{"compound": "Lu3TaO7", "space_group": "C2221", "method": "r²SCAN", "ρ_calc [g/cm^3]": 9.68, "ΔE vs. competing phases [meV/atom]": 14, "cohesive energy of the solid [eV/atom]": 7.37}
{"compound": "ScPtP", "space_group": "P-6m2", "method": "r²SCAN", "ρ_calc [g/cm^3]": 8.84, "ΔE vs. competing phases [meV/atom]": 18, "cohesive energy of the solid [eV/atom]": 5.70, "total density of states (TDOS) at E_F [per eV per atom]": 0.37}
{"compound": "Y2AgGa3", "space_group": "P3m1", "method": "r²SCAN", "ρ_calc [g/cm^3]": 6.56, "ΔE vs. competing phases [meV/atom]": 27, "cohesive energy of the solid [eV/atom]": 3.92, "total density of states (TDOS) at E_F [per eV per atom]": 0.21}
{"compound": "NaBaGe", "space_group": "Cmcm", "method": "r²SCAN", "ρ_calc [g/cm^3]": 3.65, "ΔE vs. competing phases [meV/atom]": 25, "cohesive energy of the solid [eV/atom]": 2.79, "total density of states (TDOS) at E_F [per eV per atom]": 0.36}
{"compound": "Cu4InP10", "space_group": "R3m", "method": "r²SCAN", "ρ_calc [g/cm^3]": 4.15, "ΔE vs. competing phases [meV/atom]": 31, "cohesive energy of the solid [eV/atom]": 3.62, "total density of states (TDOS) at E_F [per eV per atom]": 0.31}
{"compound": "Rb3In2Bi3", "space_group": "Cmcm", "method": "r²SCAN+rVV10", "ρ_calc [g/cm^3]": 6.05, "ΔE vs. competing phases [meV/atom]": 14, "cohesive energy of the solid [eV/atom]": 2.36, "total density of states (TDOS) at E_F [per eV per atom]": 0.06}
{"compound": "Cd2Ge2As3P", "space_group": "C2", "method": "r²SCAN", "ρ_calc [g/cm^3]": 5.30, "ΔE vs. competing phases [meV/atom]": 2, "cohesive energy of the solid [eV/atom]": 2.89}
{"compound": "alpha-MgPd3", "space_group": "I4/mmm", "method": "r²SCAN", "ρ_calc [g/cm^3]": 9.39, "ΔE vs. competing phases [meV/atom]": -9, "cohesive energy of the solid [eV/atom]": 3.97, "total density of states (TDOS) at E_F [per eV per atom]": 0.94}
{"compound": "BaSr4O5", "space_group": "R-3m", "method": "r²SCAN+U", "ρ_calc [g/cm^3]": 5.25, "ΔE vs. competing phases [meV/atom]": 14}
{"compound": "Ba3CdO", "space_group": "I4/mcm", "method": "r²SCAN+rVV10", "ρ_calc [g/cm^3]": 5.48, "ΔE vs. competing phases [meV/atom]": 1, "cohesive energy of the solid [eV/atom]": 3.45, "total density of states (TDOS) at E_F [per eV per atom]": 0.61}
{"compound": "Cd2ZnTe3", "space_group": "Cc", "method": "r²SCAN+rVV10", "ρ_calc [g/cm^3]": 5.76, "ΔE vs. competing phases [meV/atom]": 4, "cohesive energy of the solid [eV/atom]": 2.48}
{"compound": "ThAlGe", "space_group": "Cmcm", "method": "r²SCAN", "ρ_calc [g/cm^3]": 8.25, "ΔE vs. competing phases [meV/atom]": 4, "cohesive energy of the solid [eV/atom]": 5.08, "total density of states (TDOS) at E_F [per eV per atom]": 0.37}
{"compound": "CsTb2Ag3Se5", "space_group": "Cmcm", "method": "r²SCAN+rVV10", "ρ_calc [g/cm^3]": 6.78, "ΔE vs. competing phases [meV/atom]": -22}
{"compound": "Fe14CoAl", "space_group": "R3m", "method": "r²SCAN", "ρ_calc [g/cm^3]": 7.66, "ΔE vs. competing phases [meV/atom]": 10, "cohesive energy of the solid [eV/atom]": 4.68, "total density of states (TDOS) at E_F [per eV per atom]": 0.48}
{"compound": "HfRuSb", "space_group": "F-43m", "method": "r²SCAN", "ρ_calc [g/cm^3]": 10.75, "ΔE vs. competing phases [meV/atom]": 58, "cohesive energy of the solid [eV/atom]": 5.67, "total density of states (TDOS) at E_F [per eV per atom]": 1.12}
{"compound": "Ag2HgGeTeSe3", "space_group": "Cm", "method": "r²SCAN", "ρ_calc [g/cm^3]": 6.36, "ΔE vs. competing phases [meV/atom]": 25, "cohesive energy of the solid [eV/atom]": 2.70, "total density of states (TDOS) at E_F [per eV per atom]": 0.01}
{"compound": "Mn3Ru2Si3", "space_group": "P63/mcm", "method": "r²SCAN", "ρ_calc [g/cm^3]": 6.88, "ΔE vs. competing phases [meV/atom]": 117, "cohesive energy of the solid [eV/atom]": 4.92, "total density of states (TDOS) at E_F [per eV per atom]": 0.38}
{"compound": "AsSe2", "space_group": "C2", "method": "r²SCAN+rVV10", "ρ_calc [g/cm^3]": 4.87, "ΔE vs. competing phases [meV/atom]": 15, "cohesive energy of the solid [eV/atom]": 2.92}
{"compound": "Ag8Zn4Sc3MoF28", "space_group": "Pm", "method": "r²SCAN", "ρ_calc [g/cm^3]": 5.12, "ΔE vs. competing phases [meV/atom]": 49, "cohesive energy of the solid [eV/atom]": 4.14}
{"compound": "La4Pb3", "space_group": "I-43d", "method": "r²SCAN+rVV10", "ρ_calc [g/cm^3]": 8.14, "ΔE vs. competing phases [meV/atom]": -31, "cohesive energy of the solid [eV/atom]": 4.59, "total density of states (TDOS) at E_F [per eV per atom]": 0.05}
{"compound": "Fe6CoSi", "space_group": "P4/mmm", "method": "r²SCAN", "ρ_calc [g/cm^3]": 7.68, "ΔE vs. competing phases [meV/atom]": 29, "cohesive energy of the solid [eV/atom]": 4.82, "total density of states (TDOS) at E_F [per eV per atom]": 0.53}
{"compound": "LuAgSe2", "space_group": "P212121", "method": "r²SCAN+rVV10", "ρ_calc [g/cm^3]": 7.80, "ΔE vs. competing phases [meV/atom]": 7, "cohesive energy of the solid [eV/atom]": 4.64, "expt.": "density = 7.64 g/cm³ (orthorhombic, AgErSe2 type, X-ray density)"}
{"compound": "La8Hf15Ir16Cu", "space_group": "P-4m2", "method": "PBEsol", "ρ_calc [g/cm^3]": 13.30, "ΔE vs. competing phases [meV/atom]": 33, "total density of states (TDOS) at E_F [per eV per atom]": 0.88}
{"compound": "Pt6Si5", "space_group": "P21/m", "method": "r²SCAN+rVV10", "ρ_calc [g/cm^3]": 13.05, "ΔE vs. competing phases [meV/atom]": 0, "cohesive energy of the solid [eV/atom]": 6.23, "total density of states (TDOS) at E_F [per eV per atom]": 0.12, "expt.": "density = 13.373 g/cm³ (X-ray)"}
{"compound": "Sr6Ga5N", "space_group": "R-3c", "method": "r²SCAN", "ρ_calc [g/cm^3]": 4.46, "ΔE vs. competing phases [meV/atom]": -17, "cohesive energy of the solid [eV/atom]": 3.07, "total density of states (TDOS) at E_F [per eV per atom]": 0.58, "expt.": "density = 4.4 g/cm³ (trigonal, calculated from X-ray cell)"}
{"compound": "TlAsO3", "space_group": "R-3", "method": "r²SCAN", "ρ_calc [g/cm^3]": 6.46, "ΔE vs. competing phases [meV/atom]": -31, "cohesive energy of the solid [eV/atom]": 3.95}
{"compound": "PdSi7O16", "space_group": "C2", "method": "r²SCAN", "ρ_calc [g/cm^3]": 2.56, "ΔE vs. competing phases [meV/atom]": 164, "cohesive energy of the solid [eV/atom]": 5.96}
{"compound": "Ba7La16Cu4Pt4VO40", "space_group": "P1", "method": "HSE06", "ρ_calc [g/cm^3]": 7.29, "ΔE vs. competing phases [meV/atom]": 103}
{"compound": "Ni2V4O9", "space_group": "Cc", "method": "r²SCAN+rVV10", "ρ_calc [g/cm^3]": 5.35, "ΔE vs. competing phases [meV/atom]": 21, "cohesive energy of the solid [eV/atom]": 5.99}
{"compound": "Pb3ZnNb2O9", "space_group": "Cm", "method": "r²SCAN", "ρ_calc [g/cm^3]": 8.25, "ΔE vs. competing phases [meV/atom]": 32, "cohesive energy of the solid [eV/atom]": 5.31}
{"compound": "ScNiRu", "space_group": "Imma", "method": "r²SCAN", "ρ_calc [g/cm^3]": 7.66, "ΔE vs. competing phases [meV/atom]": 0, "cohesive energy of the solid [eV/atom]": 5.44, "total density of states (TDOS) at E_F [per eV per atom]": 0.81}
{"compound": "MgRh2Sb", "space_group": "Fm-3m", "method": "r²SCAN+rVV10", "ρ_calc [g/cm^3]": 9.40, "ΔE vs. competing phases [meV/atom]": 63, "cohesive energy of the solid [eV/atom]": 4.61, "total density of states (TDOS) at E_F [per eV per atom]": 0.54}